DFT results

When the initial uptake of dichlorobis(cyclopentadienyl)hafnium after the inhibitor (dimethylamino)trimethylsilane (100 Pa; a layer with a one-molecule gap in each cell wherever it stays) on bare Cu(111) as against amorphous SiO$_2$ with 4.1 × 10¹⁴ OH/cm² (precursor partial pressure 10 Pa) is calculated with transition-state theory on optB88-vdW//r2SCAN+rVV10 (no better than guessing on published processes) (remark: r2SCAN+rVV10 missed its lab check on sticking probabilities; first steps on ideal surfaces, not a film's selectivity; one patch of a glass that a learned potential made; the limits are for a further step that takes 1 s or no time; the reference surface relaxed to a lower form; the slab has a lower form; this approach missed its lab check on selectivity; uptake on Cu(111) may be too high; uptake on SiO2 may be too high), the lower limit of log10 of the uptake-rate ratio Cu(111)/SiO$_2$ at 150 °C is 2.0, the lower limit of log10 of the uptake-rate ratio Cu(111)/SiO$_2$ at 250 °C is -0.7, the upper limit of log10 of the uptake rate on Cu(111) over that on SiO$_2$ at 150 °C is 9.2 and the upper limit of log10 of the uptake rate on Cu(111) over that on SiO$_2$ at 250 °C is 7.4.